Simulation summary

cubic PtCu2 in Fm-3m by DFT-PBEsol -> density ρ 11.48 g/cm3, average distance from each atom to its closest neighbor 2.473 Å, unit-cell edge length a 5.712 Å, average of the 4 shortest interatomic distances from the Cu site 2.473 Å
rock-salt SrTe in Fm-3m by DFT-PBE -> density ρ 4.704 g/cm3, average distance from each atom to its closest neighbor 3.362 Å, unit-cell edge length a 6.723 Å, average of the 6 shortest interatomic distances from the Te site 3.362 Å; vs experimental value: density 4.83 g/cm³ (rock-salt), a = 6.66 Å (cF8)
hexagonal Hf3Zr5N8 in P-6m2, P-6m2 configuration, 38% heteroatomic pairs by DFT-r2SCAN -> density ρ 9.660 g/cm3, average distance from each atom to its closest neighbor 2.274 Å, unit-cell edge length a 3.167 Å, unit cell dimension c 21.85 Å
hexagonal Zr2SeTe3 in P-6m2, P3m1 configuration, 15% heteroatomic pairs by PBE+D3(BJ) -> density ρ 6.379 g/cm3, average distance from each atom to its closest neighbor 2.855 Å, unit-cell edge length a 3.812 Å, unit cell dimension c 26.65 Å
orthorhombic Cs2NbPAs in Immm by DFT-PBE -> density ρ 4.047 g/cm3, average distance from each atom to its closest neighbor 2.904 Å, unit-cell edge length a 4.935 Å, lattice parameter b 5.097 Å, unit cell dimension c 15.16 Å, average of the 4 shortest interatomic distances from the Nb site 2.508 Å
rhombohedral In3GaO6 in R3 by DFT-PBE -> density ρ 6.827 g/cm3, average distance from each atom to its closest neighbor 2.077 Å, unit-cell edge length a 5.455 Å, unit cell dimension c 14.45 Å, average of the 6 shortest interatomic distances from the Ga site 2.057 Å
Fe2PtNiB2 in Fmm2 by DFT-PBE -> density ρ 10.72 g/cm3, average distance from each atom to its closest neighbor 2.202 Å, unit-cell edge length a 4.393 Å, lattice parameter b 7.265 Å, unit cell dimension c 7.512 Å, average of the 15 shortest interatomic distances from the Pt site 2.583 Å
trigonal ZrMo2ReS8 in P3m1 by PBE+D3(BJ) -> density ρ 5.514 g/cm3, average distance from each atom to its closest neighbor 2.436 Å, unit-cell edge length a 3.259 Å, unit cell dimension c 23.76 Å, average of the 6 shortest interatomic distances from the Zr site 2.506 Å
monoclinic SnPTe3 in C2/m by rev-vdW-DF2 -> density ρ 5.331 g/cm3, average distance from each atom to its closest neighbor 2.589 Å, unit-cell edge length a 7.382 Å, lattice parameter b 12.67 Å, unit cell dimension c 7.455 Å, interaxial angle β in the conventional cell 108.0 °; vs experimental value: SnPTe3 (phase not stated): density 6.18 g/cm³
metallic silver by DFT (LDA) -> density ρ 11.17 g/cm3, average distance from each atom to its closest neighbor 2.831 Å, unit-cell edge length a 4.003 Å, min. NN distance for Ag 2.831 Å; vs experimental value: density 10.49 g/cm³ (cubic), a = 4.086 Å (fcc, 298 K)
rhombohedral Ba4ZnCdSn2 in R-3m by DFT-PBE -> density ρ 5.317 g/cm3, average distance from each atom to its closest neighbor 3.625 Å, unit-cell edge length a 5.972 Å, unit cell dimension c 29.25 Å, average of the 8 shortest interatomic distances from the Zn site 3.635 Å
trigonal W3VS4Te4 in P3m1 by PBE+D3(BJ) -> density ρ 8.492 g/cm3, average distance from each atom to its closest neighbor 2.504 Å, unit-cell edge length a 3.320 Å, unit cell dimension c 25.42 Å, average of the 3 shortest interatomic distances from the V site 2.337 Å